formula  space group  case  theory  remark  result
GePd$_{2}$Si  P2$_{1}$  (001) surface, thickness t = 16.1 Å  PBE  -  specific surface energy 0.72 J m-2
AlInGa6As8  Pm  -  r2SCAN+D3(BJ)  doubtful: it includes the strain energy of another functional's geometry  formation energy per atom -0.43 eV atom⁻¹